Computed values

## bare rutile SnO2(110), reaction Sn* + Htfac(g) → Sn(tfac)* + H* (on O) (tfac = trifluoroacetylacetonate) at a top Sn atom (originally bonded to 5 O), 1.29 nm² cell
ωB97M-V//r2SCAN+rVV10 results
remark: not checked against measurements; sensitive to the slab's thickness
ligand uptake energy (negative = exothermic): -3.41 eV

## amorphous SiO₂ surface with 4.1 fluorine atoms per square nanometer, etch step (*O)SiF3 + CF2(g) → SiF3-CF2-*O (CF2 inserting into the Si-O back bond; once the site has reacted with 1 HF), at a site with one Si that starts bonded to F at 1.56, F at 1.57, F at 1.57 and O at 1.61 Å, whose 1.61 Å bond breaks, 1.45 nm² cell
HSE06-D3(BJ)//r2SCAN+rVV10 with a ωB97M-V cluster correction results
remark: r2SCAN+rVV10 missed its lab check on barriers; one patch of a glass that a learned potential made; one site of one small amorphous model; the surface is metastable, as it has a lower form
activation energy from the adsorbed state: 0.81 eV
transition-state energy relative to the separated reactants: 0.62 eV
ΔE‡_rev: 1.36 eV
overall barrier height (largest energy of any state relative to any preceding state): 0.81 eV

## SrTiO₃ in its perovskite form, single-domain I4cm film, (001) orientation, biaxial strain of -2%, a ≤ b in pseudocubic notation, fixed cell at 0 K
r2SCAN+rVV10 with PBEsol's Born charges and ε∞ results
remark: this method missed its lab check; the cell is polar, so this may be a frozen ferroelectric's response; omits the quantum motion that keeps real SrTiO3 non-polar
out-of-plane dielectric constant between fields of ±1 MV/cm: 63.7
out-of-plane induced polarization at 1 MV/cm (stiffer sense): 4.32 μC/cm²
energy density ∫E dP on charging to 1 MV/cm in the stiffer of the two out-of-plane directions: 2.06 J/cm³

## CO₂ on the Si-terminated tetragonal MoSi₂(112) surface at an initial O coverage of 7.3 atoms/nm², 1.24 nm² surface supercell
rev-vdW-DF2 results
remark: the surface itself rearranges; the layer rearranges into a lower form than its reference; the layer has a lower arrangement that the search missed; may include a further rebuilding of the surface
shortest O–Si bond length between adsorbate and surface: 1.77 Å
shortest C–Si bond length between adsorbate and surface: 1.94 Å
O-C bond length of the adsorbed species: 1.31 Å